First-principles data

Formula	Symmetry	Case	Method	Remark	Result
cubic diamond (carbon)	-	Mg_C-N_C pair, most stable geometry for each charge state	DD-r²SCAN	-	relaxation volume (charge 0) 9.9 Å³; slope of the formation energy with tensile biaxial strain in the (001) plane (charge 0, minimum over orientations) -548 meV/%; slope of the formation energy with tensile biaxial strain in the (001) plane (charge 0, maximum over orientations) -500 meV/%; slope of the formation energy with tensile strain under uniaxial stress along [110] (charge 0, minimum over orientations) -282 meV/%; slope of the formation energy with tensile strain under uniaxial stress along [110] (charge 0, maximum over orientations) -220 meV/%
amorphous InGaZnO4 of low density (5.24 g/cm³)	-	In atom (bonded to 5 O; 3.74 Å from the defect) at an O vacancy with one H 2.3 Å away (charge +1; as H on metal; the missing O was bonded to 1 In, 1 Ga and 1 Zn; the metals nearest to the vacant site are In at 2.1 Å, Zn at 2.4 Å, Ga at 3.3 Å, In at 3.5 Å and Zn at 3.7 Å)	LAK on r²SCAN geometries	such values missed their lab check, which had only other elements; a learned potential made the glass; includes a lasting rearrangement of the glass	quadrupole coupling C_Q of ¹¹⁵In 250 MHz
Al_1 on Zn(0001)	-	-	RPBE	the same calculation in r2SCAN+rVV10 missed its lab check on metal adatoms	adsorption energy from the free atom (negative if bound) -1.706 eV
reaction Rh(acac)(cod)(g) → Rh(s) + Hacac(g) + 4 C2H2(g) + 3/2 H2(g)	-	Hacac: acetylacetone (enol), acac: acetylacetonate, cod: 1,5-cyclooctadiene	ωB97M-V with measured sublimation enthalpies	this method missed its lab check	reaction enthalpy at 298 K 8.32 eV
the gas-phase ligand exchange W(CH3)6 + SiH3N(CH3)2 → W(N(CH3)2)(CH3)5 + SiH3CH3	-	-	transition-state theory with Eckart tunneling on ωB97M-V//ωB97X-D3(BJ)	not checked against measurements	log10 of the rate constant in cm³ molecule⁻¹ s⁻¹ (100 °C, high-pressure limit) -39.0; log10 of the rate constant in cm³ molecule⁻¹ s⁻¹ (200 °C, high-pressure limit) -34.6; log10 of the rate constant in cm³ molecule⁻¹ s⁻¹ (300 °C, high-pressure limit) -31.8; log10 of the rate constant in cm³ molecule⁻¹ s⁻¹ (400 °C, high-pressure limit) -29.8
hydroxyl-terminated β-Ga2O3(010), 5.8 terminal OH and 5.8 bridging OH per nm²	-	reaction O-Sn(iPr)(NMe2)2* + H2O → O-Sn(iPr)(NMe2)(OH)* + HNMe2 (co-reactant's ligand exchange; following O-H* + Sn(iPr)(NMe2)3 → O-Sn(iPr)(NMe2)2* + HNMe2; the grafted Sn is bonded to one O and two OH of the surface), surface supercell of 1.37 nm²	r²SCAN+rVV10	this method missed its lab check on barriers; a barrierless path may exist; a higher saddle may lie on the way; other bonds change too; the barrier may be largely the molecule's release from another site; the path ends above the lowest product, and the step's own rise may be far lower; the reference surface relaxed to a lower form	overall barrier (largest rise from any state to a later one, desorption included) 1.38 eV
a single Ag adatom on Cu(100) under 3% of biaxial tension	-	-	DFT (PBEsol)	the same calculation in r2SCAN+rVV10 missed its lab check on metal adatoms	adsorption energy from the free atom (negative if bound) -2.809 eV
(101) surface of α-cristobalite SiO2 with 4.9 Q³ silanols/nm²	-	band of the torsion of OH bonded to Si (one mode per cell) at the reacting site after the step O-Ru(C5H5)* + H2O → O-Ru(OH)* + CpH (earlier: RuCp2 binds at O-H and loses Cp as CpH), simulation cell of 1.6 nm²	DFT (PBEsol)	not checked against measurements; the product may have lower forms	infrared intensity (per cell, field normal to the surface) 0.1 km/mol
hafnium zirconate (HfZrO4)	Pc	N_O-W_Hf pair, polar orthorhombic phase, Hf and Zr in alternate (001) planes, charge 0, spin 1/2, on the O site with 2 Hf and 1 Zr at a mean 2.11 Å, about C1 symmetry, nucleus: Zr with 7 O at 2.04 to 2.28 Å, 3.4 Å from the atom with the most spin	r²SCAN on HSE06 geometries	not checked against measurements	quadrupole coupling eQVzz/h of ⁹¹Zr -21.2 MHz
silver at a Σ3 (110) twist grain boundary in body-centered cubic molybdenum	-	1.19 solutes per nm² of boundary	DFT (PBEsol)	the same calculation in r2SCAN missed its lab check	segregation energy from its most stable site in bulk Mo (negative if bound) (most stable site) -0.30 eV
amorphous In-Zn oxide (In:Zn = 5:1)	-	In atom (bonded to 6 O; 3.83 Å from the defect) at an O vacancy (charge 0; the missing O was bonded to 4 In; nearest metals In at 1.9 Å, In at 1.9 Å, In at 2.3 Å, In at 2.4 Å and In at 3.8 Å)	HSE06 on r²SCAN geometries	such values missed their lab check, which had only other elements; a learned potential made the glass; it may ionize in a larger cell	quadrupole coupling C_Q of ¹¹⁵In 94 MHz
elementary step WO2Cl* → WO2* + Cl* on the Si termination of tetragonal WSi2(112) at 12.9 nm⁻² O precoverage	-	A = 1.24 nm²	r²SCAN+rVV10//rev-vdW-DF2	the same calculation in rev-vdW-DF2 missed its lab check on clean surfaces' barriers; the surface itself rearranges; the layer rearranges into a higher form than its reference, and a lower one may exist; the saddle has no imaginary mode on a rigid slab; may include a further rebuilding of the surface	activation barrier from the adsorbed reactant 0.31 eV; reverse activation barrier from the separately adsorbed products 0.32 eV
wet-etch step in which HF in water breaks the Si-Ge bond of the SiGe cluster model SiH2(GeH3)-GeH3	-	no extra explicit H2O, [etchant] = 1 M, direct route, no adduct	ωB97M-V/SMD//B3LYP-D4	this method missed its lab check; the change with temperature is unreliable; ωB97M-V's barriers for Ge and SiGe are far above those from measured etch rates	Gibbs energy barrier at 80 °C (largest rise from the reactants or any minimum reached first) 193.5 kJ/mol; log10 of the Eyring rate per bond in s⁻¹ (80 °C, 1 mol/L of etchant) -15.8
an adatom of Cr on free-standing monolayer phosphorene	-	-	HSE06 hybrid DFT	the same atoms are lower as another defect; not checked against measurements	binding energy of the free neutral atom to the sheet (positive if bound) 1.25 eV
m-hafnium(IV) oxide	-	In_Hf-N_O pair, charge -1, spin 1/2, on the O site with 3 Hf at a mean 2.08 Å, about C1 symmetry, nucleus: Hf with 6 O at 2.04 to 2.25 Å and 1 N at 2.16 Å, 2.16 Å from the atom with the most spin	HSE06 hybrid DFT	this charge is never the stable one	net spin on the atom (in its Voronoi cell) -0.005 electrons; net s spin on the atom (in its PAW sphere) -0.001 electrons; net p spin on the atom (in its PAW sphere) -0.001 electrons; net d spin on the atom (in its PAW sphere) -0.008 electrons
the gas-phase protolysis Ta(NH2)2Cl3 + NH3 → Ta(NH2)3Cl2 + HCl	-	-	ωB97M-V//ωB97X-D3(BJ)	this method missed its lab check on transition metals' reaction enthalpies	reaction enthalpy at 298 K 53.6 kJ/mol; Gibbs energy of reaction at 100 °C and 1 bar 55.7 kJ/mol; Gibbs energy of reaction at 200 °C and 1 bar 55.8 kJ/mol; Gibbs energy of reaction at 300 °C and 1 bar 55.8 kJ/mol; Gibbs energy of reaction at 400 °C and 1 bar 55.5 kJ/mol